DFT results

formula; system; functional; remark; result
corundum (Al2O3); magnesium–hydrogen defect pair (Mg_Al–H_i), net spin 2 μB at charge +2 and 1 μB at charge +1; HISS; "it has rearranged away from the named sites; one charge is never the lowest (negative U)"; "mass-weighted displacement ΔQ between charge states +2 and +1 1.69 amu^½ Å; maximum atomic displacement between charge states +2 and +1 0.19 Å"
monoclinic Ga2O3; substitutional titanium on the gallium site (Ti_Ga), on the Ga site with 6 O neighbours at a mean 2.00 Å, net spin 0 μB at charge +1 and 1 μB at charge 0; HISS; -; "mass-weighted displacement ΔQ between charge states +1 and 0 1.58 amu^½ Å; maximum atomic displacement between charge states +1 and 0 0.13 Å"